Simulation summary

Si2O3Te (space group P21) by r2SCAN+rVV10 → volume 18 Å³/atom